Computed values

Li2MgGeS4 [I-4] was studied in DFT (r2SCAN), where its magnetic moment equals 0.00 μB per atom.

Within DFT (r2SCAN), Sc2RhSn6 [Cmmm] is found to have a formation energy of -0.43 eV/atom.

Within DFT (r2SCAN), Fe8N7 [R-3m] is found to have an energetic preference for ferromagnetism over the lowest-lying alternative ordering of -451 meV per magnetic atom.

Within r²SCAN+rVV10, CsSb3F10 [C2/m] is found to have a mass per unit volume of 4.30 g/cm3, a formation energy with respect to competing phases of 87 meV/atom and an E_coh of 3.85 eV/atom.

Within DFT (r2SCAN), MgRuF6 [R-3] is found to have a theoretical bandgap of 0.60 eV.

SrPtIn [Pnma] was studied in DFT (r2SCAN), where its mass per unit volume equals 8.98 g/cm3, its formation energy with respect to competing phases equals -16 meV/atom, its E_coh equals 4.17 eV/atom and its density of states at the Fermi level equals 0.48 per eV per atom.

NaEuAu5Si3 [P4mm] was studied in DFT (r2SCAN), where its mass per unit volume equals 10.42 g/cm3, its formation energy with respect to competing phases equals 54 meV/atom, its E_coh equals 3.82 eV/atom and its density of states at the Fermi level equals 0.39 per eV per atom.

CsPtF3 [Pm-3m] was studied in DFT (r2SCAN), where its mass per unit volume equals 7.37 g/cm3, its formation energy with respect to competing phases equals 330 meV/atom and its E_coh equals 3.63 eV/atom.

Tl2ZrBr6 [P4/mnc] was studied in rev-vdW-DF2, where its magnetic moment equals 0.00 μB per atom.

Within DFT-PBE, Y3Mg4Al2 [P-62m] is found to have a volume of 24.6 A^3/atom.

Within r²SCAN+rVV10, EuPb [P4/mmm] is found to have a mass per unit volume of 9.80 g/cm3, an E_coh of 3.48 eV/atom and a density of states at the Fermi level of 0.43 per eV per atom.

Cs3YF6 [R-3c] was studied in hybrid DFT (HSE06), where its theoretical bandgap equals 8.16 eV.